DFT results

Task: estimate the DFT-r2SCAN result for CaLaCo4Si2 (P-6m2).
Answer: formation energy from the elements -0.34 eV per atom

Q: What does r2SCAN+rVV10 give for C24H24N2O8 (P-1)?
A: The elastic modulus c24 is -3.7 GPa, the elastic modulus c25 is -0.4 GPa, the elastic modulus c26 is 0.5 GPa, the elastic modulus c34 is 4.0 GPa, the elastic modulus c35 is -2.9 GPa and the elastic modulus c36 is -1.5 GPa.